Computed values

Q: What does r2SCAN+rVV10 give for tetragonal Sr2TiO4 (001) with a cubic GaP (110) overlayer, fit 2?
A: The work of separation is 0.690 J/m², the shortest distance across is 1.86 Å and the interface dipole is 2.32 eV.

Task: estimate the r2SCAN+rVV10 with HSE06 band edges result for the fcc Ni (111)/rhombohedral AgScO2 (0001) interface (remark: this method failed a lab check: a barrier's change between two metals on one substrate).
Answer: electron barrier 2.94 eV and hole barrier 0.583 eV

Task: estimate the r2SCAN meta-GGA result for the (11-21) surface plane of hexagonal LuNiAl (space group P-62m, no. 189) (non-spin-polarized).
Answer: surface energy 1.53 J/m²

Q: What does r2SCAN+rVV10 with HSE06 band edges give for M-GdNbO4 (22-1) covered by rhombohedral TlSbTe2 (0001) (remark: 4f levels left out)?
A: The valence offset (film less substrate) is 3.82 eV and the conduction offset (film less substrate) is -1.25 eV.

Q: What does r2SCAN+rVV10 with HSE06 band edges give for rhombohedral NiBr2 (0001) covered by tetragonal MgF2 (100)?
A: The valence offset (film less substrate) is -3.97 eV and the conduction offset (film less substrate) is 2.38 eV.

Q: What does r2SCAN+rVV10 with HSE06 band edges give for R-3m TlBiTe2(10-14) on F-43m AlP(110)?
A: The valence offset (film less substrate) is 0.803 eV and the conduction offset (film less substrate) is -1.27 eV.

Q: What does r2SCAN+rVV10 with HSE06 band edges give for I4/mcm V5Si3(110) on P-4m2 AlInP2(100) [zincblende (110)] (remark: this method failed a lab check: a barrier's change between two metals on one substrate)?
A: The electron barrier is 0.769 eV and the hole barrier is 1.42 eV.

Q: What does r2SCAN+rVV10 give for Fm-3m VN(100) on Pnnm FeP2(101)?
A: The shortest distance across is 2.08 Å and the interface dipole is -1.30 eV.

Q: What does r2SCAN with HSE06 band edges give for the interface between V3Ge and Si (110)?
A: The electron barrier is 0.324 eV and the hole barrier is 0.795 eV.

Task: estimate the r2SCAN+rVV10 result for orthorhombic YCuS2 (100) with a tetragonal MoSi2 (001) overlayer (remark: this method failed a lab check: work of separation).
Answer: work of separation 0.926 J/m²

Q: What does r2SCAN+rVV10 give for R-3c IrF3(10-11) on Fm-3m KI(100)?
A: The work of separation is 1.20 J/m², the shortest distance across is 2.44 Å and the interface dipole is 1.57 eV.

Q: What does r2SCAN+rVV10 give for rhombohedral KNdTe2 (10-14) with a face-centered cubic Rh (111) overlayer, fit 3?
A: The shortest distance across is 2.63 Å and the interface dipole is 1.55 eV.